We ran DFT (LDA) on ordered Al₂Ge₀.₅Si₀.₅S₅ [Pmn2₁, #31] (under biaxial strain of +1.6% in the (001) plane) and found that its effective mass of electrons is 0.27 m_e.